According to ωB97M-V/SMD//B3LYP-D4, the aqueous cleavage of the Si-O bond of Si(OH)3-OH by water (6 further explicit waters, in pure water, associative path) (remark: this method missed its lab check) has a complexation free energy at 25 °C (reactant complex minus separated reactants) of 5.4 kJ mol⁻¹, a Gibbs free energy at 25 °C of adduct intermediate Int1 referenced to the infinitely separated reactants of 74.8 kJ mol⁻¹, a relative Gibbs energy of TS2 (2 H transfers, 25 °C, separated reactants = 0) of 79.3 kJ mol⁻¹, a ΔG of the second intermediate vs. separated reactants (adduct, 25 °C) of 52.5 kJ mol⁻¹, a TS3 free energy vs. free reactants (Si-O bond rupture, 25 °C) of 52.5 kJ mol⁻¹ and a G(product complex) − G(separated reactants) at 25 °C of 9.8 kJ mol⁻¹.
According to LC-ωPBE-D3(BJ)/SMD//B3LYP-D4, the aqueous cleavage of the Si-Si bond of SiH(OH)2-SiH3 (a cluster model of silicon) by NH2O⁻ (3 further explicit waters, etchant at 1 mol/L, associative path) (remark: this method missed its lab check) has a complexation free energy at 25 °C (reactant complex minus separated reactants) of -24.1 kJ mol⁻¹, a Gibbs energy of activation Δ‡G for TS1 measured from the isolated reactants (formation of the Si-O bond, 25 °C) of 9.2 kJ mol⁻¹, a Gibbs free energy at 25 °C of adduct intermediate Int1 referenced to the infinitely separated reactants of -1.0 kJ mol⁻¹, a free energy of the second transition state (Si–Si bond breaking) with respect to the isolated reactants at 25 °C of 23.2 kJ mol⁻¹, a relative Gibbs energy ΔG of INT2 (bond cleaved, incoming group bound to the central atom, 25 °C, separated reactants as zero) of 3.8 kJ mol⁻¹ and a Gibbs free energy of TS3 (H transfer) relative to the separated reactants at 25 °C of 2.6 kJ mol⁻¹.
According to ωB97M-V/C-PCM//B3LYP-D4, Ge-Se bond breaking by HF(aq) in GeSe modeled as a GeH2(OH)-SeGeH3 cluster (3 additional explicit water molecules, 1 M etchant, associative mechanism) (remark: this method missed its lab check) has a complexation free energy at 25 °C (reactant complex minus separated reactants) of 27.4 kJ mol⁻¹, a Gibbs energy change at 25 °C on going from the separated reactants to transition state 1 (Ge-F formation accompanied by 2 H transfers) of 63.3 kJ mol⁻¹, a G_rel of the intermediate (adduct, 25 °C, separated reactants as reference) of 59.2 kJ mol⁻¹, a G_rel(TS2) at 25 °C (Ge–Se bond rupture, isolated reactants = 0) of 76.4 kJ mol⁻¹ and a G(product complex) − G(separated reactants) at 25 °C of 45.2 kJ mol⁻¹.
At the ωB97M-V/C-PCM//B3LYP-D4 level, the aqueous cleavage of the Si-O bond of Si(C(CH3)3)(CH3)2-OSiH3 (a cluster model of a silylated oxide or low-k film) by HF with H3O⁺ (1 M pre-complexed etchant, +3 explicit H2O, direct reaction, no adduct formed) (remark: this method missed its lab check) shows a complexation free energy at 25 °C (reactant complex minus separated reactants) of 25.3 kJ mol⁻¹, a transition-state free energy at 25 °C for silicon–fluorine bond formation, silicon–oxygen bond cleavage and 3 hydrogen transfers, referenced to infinitely separated reactants of 102.8 kJ mol⁻¹ and a G(product complex) − G(separated reactants) at 25 °C of 10.5 kJ mol⁻¹.
According to PBE0-D3(BJ)/SMD//B3LYP-D4, acid hydrolysis of the Ti–O bond in the TiO2 cluster model Ti(OH)F2-OTi(OH)3 by aqueous H3O⁺ (reactants plus 3 explicit H2O, etchant conc. 1 M, hydrolysis route) (remark: this method missed its lab check; includes the metal's uptake of water; the metal may hold too few waters; forms with a further bridge, which can be much lower, were left out) has a complexation free energy at 25 °C (reactant complex minus separated reactants) of -12.0 kJ mol⁻¹, a Gibbs energy of the activated complex for titanium–oxygen bond rupture minus that of the isolated reactants at 25 °C of 31.9 kJ mol⁻¹ and a G(product complex) − G(separated reactants) at 25 °C of 16.7 kJ mol⁻¹.
According to ωB97M-V/SMD//B3LYP-D4, the Si–H bond of Si(GeH3)3–H, a SiGe cluster model, cleaved by F⁻ with NH4⁺ in water (3 additional explicit water molecules, 1 M preassociated etchant, associative pathway) (remark: this method missed its lab check) has a complexation free energy at 25 °C (reactant complex minus separated reactants) of 25.7 kJ mol⁻¹, a Gibbs energy of activation Δ‡G for TS1 measured from the isolated reactants (formation of the Si-F bond, 25 °C) of 73.4 kJ mol⁻¹, a G_rel of the intermediate (adduct, 25 °C, separated reactants as reference) of 55.0 kJ mol⁻¹, a G_rel of the second TS (Si–H bond rupture with H transfer, 25 °C, zero at the isolated reactants) of 105.3 kJ mol⁻¹ and a G(product complex) − G(separated reactants) at 25 °C of -1.7 kJ mol⁻¹.
At the ωB97M-V/C-PCM//B3LYP-D4 level, the hydrolytic splitting of the SiF3-OB(OH)2 cluster (borosilicate glass model) at its Si-O linkage by H3O⁺ in acidic aqueous solution (3 additional explicit water molecules, 1 M etchant, associative mechanism) (remark: this method missed its lab check; probably too high, as the hydronium must stay beside the bond) shows a complexation free energy at 25 °C (reactant complex minus separated reactants) of 50.0 kJ mol⁻¹, a G(TS2) − G(separated reactants) for H transfer at 25 °C of 79.3 kJ mol⁻¹, a ΔG of the second intermediate vs. separated reactants (adduct, 25 °C) of 79.1 kJ mol⁻¹ and a Gibbs free energy of TS3 (H transfer) relative to the separated reactants at 25 °C of 77.2 kJ mol⁻¹.
At the LC-ωPBE-D3(BJ)/SMD//B3LYP-D4 level, Ge(GeH3)3-GeH3 as a germanium cluster model, Ge-Ge bond oxidized by H2O2(aq) with F⁻(aq) (3 extra explicit H2O, preassociated etchant at 1 mol/L, concerted oxidation) (remark: this method missed its lab check) shows a complexation free energy at 25 °C (reactant complex minus separated reactants) of 19.1 kJ mol⁻¹, a Gibbs free energy of activation from the separated reactants, 2 × Ge–O formed, Ge–Ge and O–O broken, H transferred, T = 25 °C of 186.0 kJ mol⁻¹ and a G(product complex) − G(separated reactants) at 25 °C of -306.7 kJ mol⁻¹.
At the PBE0-D3(BJ)/SMD//B3LYP-D4 level, OH⁻-mediated Si–N bond breaking with N(CH3)4⁺ participation in the SiCN model compound Si(CH3)(NH2)2-NHSiH3 in water (3 additional explicit water molecules, 1 M preassociated etchant, associative pathway) (remark: this method missed its lab check) shows a complexation free energy at 25 °C (reactant complex minus separated reactants) of 19.1 kJ mol⁻¹, a Gibbs energy of activation Δ‡G for TS1 measured from the isolated reactants (formation of the Si-O bond, 25 °C) of 71.5 kJ mol⁻¹, a G_rel of the intermediate (adduct, 25 °C, separated reactants as reference) of 47.2 kJ mol⁻¹, a Gibbs energy of the Si–N cleavage/H-transfer transition state TS2 at 25 °C relative to the reactants at infinite separation of 63.3 kJ mol⁻¹ and a G(product complex) − G(separated reactants) at 25 °C of -21.8 kJ mol⁻¹.
At the ωB97M-V/SMD//B3LYP-D4 level, the Si–O bond-breaking reaction of the OH⁻ anion with the silylated oxide or low-κ film model cluster Si(CH2Cl)(CH3)2-OSiH3 in water (3 additional explicit water molecules, 1 M etchant, associative mechanism) (remark: this method missed its lab check) shows a complexation free energy at 25 °C (reactant complex minus separated reactants) of 30.8 kJ mol⁻¹, a Gibbs energy of activation Δ‡G for TS1 measured from the isolated reactants (formation of the Si-O bond, 25 °C) of 63.7 kJ mol⁻¹, a G_rel of the intermediate (adduct, 25 °C, separated reactants as reference) of 50.0 kJ mol⁻¹, a G_rel(TS2) at 25 °C (Si–O bond rupture, isolated reactants = 0) of 56.4 kJ mol⁻¹ and a G(product complex) − G(separated reactants) at 25 °C of 1.4 kJ mol⁻¹.
At the PBE0-D3(BJ)/SMD//B3LYP-D4 level, the aqueous cleavage of the Si-Si bond of SiH-Si at a corner of a ten-atom cage cut from silicon and capped with H, as on a (111) face (a cluster model of silicon) by water (helped by H3PO4) (3 further explicit waters, etchant at 1 mol/L, associative path) (remark: this method missed its lab check) shows a complexation free energy at 25 °C (reactant complex minus separated reactants) of 28.4 kJ mol⁻¹, a free energy of TS1 (Si–O formation with H transfer) relative to the isolated reactants at 25 °C of 160.5 kJ mol⁻¹, a Gibbs free energy at 25 °C of adduct intermediate Int1 referenced to the infinitely separated reactants of 136.6 kJ mol⁻¹, a relative Gibbs energy ΔG of INT2 (bond cleaved, incoming group bound to the central atom, 25 °C, separated reactants as zero) of 132.5 kJ mol⁻¹ and a G(product complex) − G(separated reactants) at 25 °C of 5.6 kJ mol⁻¹.
At the PBE0-D3(BJ)/SMD//B3LYP-D4 level, the aqueous cleavage of the Ge-Ge bond of Ge(OH)2-Ge on an edge of a ten-atom cage cut from germanium and capped with H, as on a (100) face (a cluster model of germanium) by F⁻ (3 additional explicit water molecules, 1 M etchant, associative mechanism) (remark: this method missed its lab check) shows a complexation free energy at 25 °C (reactant complex minus separated reactants) of 18.3 kJ mol⁻¹, a Gibbs energy of activation Δ‡G for TS1 measured from the isolated reactants (formation of the Ge-F bond, 25 °C) of 70.2 kJ mol⁻¹, a Gibbs free energy at 25 °C of adduct intermediate Int1 referenced to the infinitely separated reactants of 47.8 kJ mol⁻¹, a free energy of the second transition state (Ge–Ge bond breaking) with respect to the isolated reactants at 25 °C of 101.1 kJ mol⁻¹, a relative Gibbs energy ΔG of INT2 (bond cleaved, incoming group bound to the central atom, 25 °C, separated reactants as zero) of 94.3 kJ mol⁻¹ and a Gibbs free energy of TS3 (H transfer) relative to the separated reactants at 25 °C of 117.9 kJ mol⁻¹.
At the ωB97M-V/SMD//B3LYP-D4 level, the aqueous cleavage of the Zr-O bond of Zr(OH)3-OZr(OH)3 (a cluster model of ZrO2) by HO2⁻ (keeping its O-O bond) (3 further explicit waters, etchant at 1 mol/L, a path on which the metal first binds the new group) (remark: this method missed its lab check; includes the metal's uptake of water; the metal may hold too few waters; forms with a further bridge, which can be much lower, were left out) shows a complexation free energy at 25 °C (reactant complex minus separated reactants) of -92.3 kJ mol⁻¹, a Gibbs energy of activation Δ‡G for TS1 measured from the isolated reactants (formation of the Zr-O bond, 25 °C) of -81.9 kJ mol⁻¹, a ΔG of the first intermediate (bond unbroken, new non-aqua ligand on the metal) vs. separated reactants at 25 °C of -120.2 kJ mol⁻¹, a free energy of intermediate 2, with the bond unbroken and a new non-aqua ligand on the metal centre, relative to the isolated reactants at 25 °C of -124.9 kJ mol⁻¹, a Gibbs free energy of TS3 (H transfer) relative to the separated reactants at 25 °C of -96.4 kJ mol⁻¹ and a G_rel of intermediate 3 (bond intact, new non-H2O ligand on metal, zero at separated reactants, 25 °C) of -142.1 kJ mol⁻¹.
According to r2SCAN-D4/SMD//B3LYP-D4, In-N bond oxidation in an aqueous medium with Br2 as the oxidizing agent (InN represented by an In(OH)2(H2O)-NH2 cluster) (1 M etchant, +3 explicit H2O, multi-step oxidation) (remark: this method missed its lab check; includes the metal's uptake of water; the metal may hold too few waters) has a complexation free energy at 25 °C (reactant complex minus separated reactants) of 4.5 kJ mol⁻¹, a free energy of the first intermediate with respect to the isolated reactants, bond intact and no new non-aqua group on the metal, 25 °C of -25.9 kJ mol⁻¹, a Gibbs energy of the third transition state relative to the separated reactants (In-Br forms and In-O breaks, 25 °C) of -11.6 kJ/mol, a Gibbs energy of the third intermediate relative to the separated reactants (with the bond whole and a new group other than water on the metal after the oxidant has split, 25 °C) of -49.4 kJ/mol and a G(TS4) − G(separated reactants) for In-N cleavage at 25 °C of -24.0 kJ mol⁻¹.
At the LC-ωPBE-D3(BJ)/SMD//B3LYP-D4 level, the aqueous oxidation of the Si-B bond of SiF3-BH3⁻ (a cluster model of boron-doped silicon) by peracetic acid (1 M etchant, +3 explicit H2O, multi-step oxidation) (remark: this method missed its lab check) shows a complexation free energy at 25 °C (reactant complex minus separated reactants) of 28.7 kJ mol⁻¹, a G_rel of the intermediate (adduct, 25 °C, separated reactants as reference) of 98.0 kJ mol⁻¹, a ΔG(TS2) vs. separated reactants (B–O forming, Si–B and O–O breaking, H transfer, 25 °C) of 131.0 kJ mol⁻¹ and a G(product complex) − G(separated reactants) at 25 °C of -425.4 kJ mol⁻¹.
At the ωB97M-V/SMD//B3LYP-D4 level, Ga-N bond breaking by HF(aq) in GaN modeled as a Ga(OH)F(H2O)-NHGa(OH)2(H2O) cluster (3 additional explicit H₂O, etchant at 1 mol L⁻¹, path starting with binding of the new group at the metal center) (remark: this method missed its lab check; includes the metal's uptake of water; the metal may hold too few waters; forms with a further bridge, which can be much lower, were left out) shows a complexation free energy at 25 °C (reactant complex minus separated reactants) of -6.4 kJ mol⁻¹, a Gibbs energy of activation Δ‡G for TS1 measured from the isolated reactants (formation of the Ga-F bond, 25 °C) of 3.5 kJ mol⁻¹, a free energy at 25 °C of the intermediate with the bond unbroken and a new non-aqua ligand on the metal centre, relative to the isolated reactants of -30.8 kJ mol⁻¹, a G_rel(TS2) at 25 °C (Ga–N bond rupture, isolated reactants = 0) of 31.9 kJ mol⁻¹ and a G(product complex) − G(separated reactants) at 25 °C of -35.2 kJ mol⁻¹.
According to LC-ωPBE-D3(BJ)/SMD//B3LYP-D4, Ga-N bond breaking by HCl(aq) in GaN modeled as a Ga(OH)2(H2O)-NHGa(OH)2(H2O) cluster (microsolvated by 3 additional H2O, c(preassociated etchant) = 1 mol/L, entering ligand first adds to the metal center) (remark: this method missed its lab check; includes the metal's uptake of water; the metal may hold too few waters; forms with a further bridge, which can be much lower, were left out) has a complexation free energy at 25 °C (reactant complex minus separated reactants) of -31.0 kJ mol⁻¹.
According to PBE0-D3(BJ)/SMD//B3LYP-D4, the breaking of the Si-N bond by OH⁻(aq) in SiN_x modeled as the cluster Si(NH2)3-NH2 (1 extra explicit H2O, etchant concentration 1 mol/L, stepwise via adduct) (remark: this method missed its lab check; a structure keeps a stray imaginary mode; with so few waters the separated reactants lie too high, so the etchant seems too reactive) has a complexation free energy at 25 °C (reactant complex minus separated reactants) of 20.4 kJ mol⁻¹.
At the ωB97M-V/SMD//B3LYP-D4 level, water attack on cluster-modeled SiO2 (Si(OH)3-OSi(OH)3) with Si-O bond rupture in aqueous solution (associative pathway in pure water, 6 extra explicit H2O) (remark: this method missed its lab check) shows a complexation free energy at 25 °C (reactant complex minus separated reactants) of -10.3 kJ mol⁻¹, a Gibbs free energy at 25 °C of adduct intermediate Int1 referenced to the infinitely separated reactants of 40.1 kJ mol⁻¹, a ΔG of the second intermediate vs. separated reactants (adduct, 25 °C) of 66.4 kJ mol⁻¹, a Gibbs free energy of the third intermediate (adduct) relative to the separated reactants at 25 °C of 60.0 kJ mol⁻¹ and a G(product complex) − G(separated reactants) at 25 °C of 12.6 kJ mol⁻¹.
At the r2SCAN-D4/SMD//B3LYP-D4 level, the aqueous cleavage of the Si-N bond of SiF3-NHCH3 (a cluster model of SiCN) by HF2⁻ (3 further explicit waters, etchant at 1 mol/L, associative path) (remark: this method missed its lab check) shows a complexation free energy at 25 °C (reactant complex minus separated reactants) of 23.5 kJ mol⁻¹, a Gibbs free energy at 25 °C of adduct intermediate Int1 referenced to the infinitely separated reactants of -25.7 kJ mol⁻¹, a relative Gibbs energy of TS2 (2 H transfers, 25 °C, separated reactants = 0) of -20.9 kJ mol⁻¹, a ΔG of the second intermediate vs. separated reactants (adduct, 25 °C) of -61.5 kJ mol⁻¹, a Gibbs energy ΔG of transition state 3 (silicon–fluorine bond formation) at 25 °C with respect to the reactants at infinite separation of -45.2 kJ mol⁻¹ and a Gibbs free energy of the third intermediate (adduct) relative to the separated reactants at 25 °C of -116.0 kJ mol⁻¹.
According to LC-ωPBE-D3(BJ)/SMD//B3LYP-D4, aq. ClO⁻ oxidation of Ge(SiH3)3-SiH3 (Ge-Si bond, cluster model for SiGe) (1 M etchant, +3 explicit H2O, multi-step oxidation) (remark: this method missed its lab check) has a complexation free energy at 25 °C (reactant complex minus separated reactants) of 42.5 kJ mol⁻¹, a Gibbs energy of activation Δ‡G for TS1 measured from the isolated reactants (formation of the Si-O bond, 25 °C) of 54.8 kJ mol⁻¹, a G(intermediate) − G(separated reactants) with the bond still intact at 25 °C of 49.5 kJ mol⁻¹, a Gibbs energy of the second transition state relative to the separated reactants (Ge-O forms, Ge-Si breaks and O-Cl breaks, 25 °C) of 70.2 kJ/mol and a G(product complex) − G(separated reactants) at 25 °C of -350.2 kJ mol⁻¹.
According to r2SCAN-D4/SMD//B3LYP-D4, the aqueous cleavage of the Si-N bond of SiF3-NHSi(NH2)3 (a cluster model of silicon nitride) by acid hydrolysis with H3O⁺ (3 further explicit waters, etchant at 1 mol/L, associative path) (remark: this method missed its lab check) has a complexation free energy at 25 °C (reactant complex minus separated reactants) of -12.4 kJ mol⁻¹, a Gibbs energy of activation Δ‡G for TS1 measured from the isolated reactants (formation of the Si-O bond, 25 °C) of -4.2 kJ mol⁻¹, a Gibbs free energy at 25 °C of adduct intermediate Int1 referenced to the infinitely separated reactants of -31.7 kJ mol⁻¹, a ΔG of the second intermediate vs. separated reactants (adduct, 25 °C) of -43.4 kJ mol⁻¹, a Gibbs free energy of TS3 (H transfer) relative to the separated reactants at 25 °C of -21.5 kJ mol⁻¹ and a Gibbs free energy of the third intermediate (adduct) relative to the separated reactants at 25 °C of -39.2 kJ mol⁻¹.
At the r2SCAN-D4/SMD//B3LYP-D4 level, the wet-chemical oxidation of the Si-H bond in a Si(SiH3)F2-H cluster representing silicon by aqueous ClO⁻ (1 M etchant, +3 explicit H2O, multi-step oxidation) (remark: this method missed its lab check) shows a complexation free energy at 25 °C (reactant complex minus separated reactants) of 26.2 kJ mol⁻¹, a G_rel of the intermediate (adduct, 25 °C, separated reactants as reference) of -21.9 kJ mol⁻¹, a Gibbs energy of the second transition state relative to the separated reactants, H–O forms, Si–H breaks and O–Cl breaks, 25 °C of -7.1 kJ mol⁻¹ and a G(product complex) − G(separated reactants) at 25 °C of -419.6 kJ mol⁻¹.
At the LC-ωPBE-D3(BJ)/SMD//B3LYP-D4 level, the aqueous cleavage of the Si-C bond of Si(OH)3-CH2Si(OH)3 (a cluster model of SiC or SiCO) by HF2⁻ (3 further explicit waters, etchant at 1 mol/L, associative path) (remark: this method missed its lab check) shows a complexation free energy at 25 °C (reactant complex minus separated reactants) of 10.9 kJ mol⁻¹, a Gibbs energy of activation Δ‡G for TS1 measured from the isolated reactants (formation of the Si-F bond, 25 °C) of 61.6 kJ mol⁻¹, a G_rel of the intermediate (adduct, 25 °C, separated reactants as reference) of 34.6 kJ mol⁻¹, a Gibbs energy at 25 °C of the second transition state, where the Si–C bond is cleaved and hydrogen is transferred, referenced to infinitely separated reactants of 157.0 kJ mol⁻¹ and a G(product complex) − G(separated reactants) at 25 °C of -78.7 kJ mol⁻¹.